intermetallic Ca2PdPt3 [R-3m, No. 166] / r2SCAN / reflectance (450 nm): 51 % / reflectance (550 nm): 56 % / reflectance (633 nm): 62 % / reflectance (650 nm): 64 %
intermetallic Ag4ZnGa5 [C2/m, No. 12] / r2SCAN / reflectance (450 nm): 68 % / reflectance (550 nm): 77 % / reflectance (633 nm): 79 % / reflectance (650 nm): 79 %
Zr6Ni16Al7 [Fm-3m] / r2SCAN / reflectance (450 nm): 55 % / reflectance (550 nm): 56 % / reflectance (633 nm): 62 % / reflectance (650 nm): 61 %
intermetallic TiNb2Au [P4/mmm, No. 123] / r2SCAN / reflectance (450 nm): 57 % / reflectance (550 nm): 61 % / reflectance (633 nm): 65 % / reflectance (650 nm): 66 %
FeCo2 [Cmcm] / r2SCAN / reflectance (450 nm): 52 % / reflectance (550 nm): 51 % / reflectance (633 nm): 53 % / reflectance (650 nm): 53 %
Y5SiSe4 [I4/m] / r2SCAN / reflectance (450 nm): 25 % / reflectance (550 nm): 25 % / reflectance (633 nm): 18 % / reflectance (650 nm): 16 %
CaMgAuGa [C2/m] / r2SCAN / reflectance (450 nm): 57 % / reflectance (550 nm): 58 % / reflectance (633 nm): 62 % / reflectance (650 nm): 63 %
intermetallic BaIn [Pmma, No. 51] / r2SCAN / reflectance (450 nm): 56 % / reflectance (550 nm): 54 % / reflectance (633 nm): 51 % / reflectance (650 nm): 50 %
rhodium tin antimonide Rh2SnSb [P21/m, No. 11] / r2SCAN / reflectance (450 nm): 47 % / reflectance (550 nm): 52 % / reflectance (633 nm): 55 % / reflectance (650 nm): 55 %
intermetallic Sc4RuCu2Al [R-3m, No. 166] / r2SCAN / reflectance (450 nm): 50 % / reflectance (550 nm): 48 % / reflectance (633 nm): 46 % / reflectance (650 nm): 45 %
intermetallic PdPtCu6 [P4/mmm, No. 123] / r2SCAN / reflectance (450 nm): 56 % / reflectance (550 nm): 62 % / reflectance (633 nm): 67 % / reflectance (650 nm): 67 %
intermetallic PdCd [P4/mmm, No. 123] / r2SCAN / reflectance (450 nm): 51 % / reflectance (550 nm): 55 % / reflectance (633 nm): 61 % / reflectance (650 nm): 63 %
ZrTi2Pd9 [P4/mmm] / r2SCAN / reflectance (450 nm): 59 % / reflectance (550 nm): 67 % / reflectance (633 nm): 65 % / reflectance (650 nm): 64 %
intermetallic WPt2 [Cmcm, No. 63] / r2SCAN / reflectance (450 nm): 61 % / reflectance (550 nm): 57 % / reflectance (633 nm): 55 % / reflectance (650 nm): 55 %
intermetallic YAgAu2 [Fm-3m, No. 225] / r2SCAN / reflectance (450 nm): 54 % / reflectance (550 nm): 77 % / reflectance (633 nm): 81 % / reflectance (650 nm): 82 %
Sc2InN [R-3m] / r2SCAN / reflectance (450 nm): 43 % / reflectance (550 nm): 46 % / reflectance (633 nm): 48 % / reflectance (650 nm): 49 %
tantalum molybdenum carbide TaMoC [P4/nmm, No. 129] / r2SCAN / reflectance (450 nm): 50 % / reflectance (550 nm): 57 % / reflectance (633 nm): 56 % / reflectance (650 nm): 56 %
rhodium gallium phosphide Rh5Ga2P [Pbam, No. 55] / r2SCAN / reflectance (450 nm): 54 % / reflectance (550 nm): 58 % / reflectance (633 nm): 56 % / reflectance (650 nm): 56 %
yttrium sulfide Y2S [P-3m1, No. 164] / r²SCAN+rVV10 / reflectance (450 nm): 41 % / reflectance (550 nm): 45 % / reflectance (633 nm): 53 % / reflectance (650 nm): 53 %
lanthanum cobalt nitride LaCoN [P42/mmc, No. 131] / r2SCAN / reflectance (450 nm): 39 % / reflectance (550 nm): 40 % / reflectance (633 nm): 44 % / reflectance (650 nm): 46 %
La2Zn7Al [P-4m2] / r2SCAN / reflectance (450 nm): 57 % / reflectance (550 nm): 54 % / reflectance (633 nm): 55 % / reflectance (650 nm): 55 %
Ru4PtGa5 [P4/mmm] / r2SCAN / reflectance (450 nm): 46 % / reflectance (550 nm): 40 % / reflectance (633 nm): 36 % / reflectance (650 nm): 36 %
AgCdSb [F-43m] / r²SCAN+rVV10 / reflectance (450 nm): 65 % / reflectance (550 nm): 66 % / reflectance (633 nm): 52 % / reflectance (650 nm): 51 %
strontium nickel arsenide SrNiAs [P-6m2, No. 187] / r2SCAN / reflectance (450 nm): 24 % / reflectance (550 nm): 48 % / reflectance (633 nm): 45 % / reflectance (650 nm): 49 %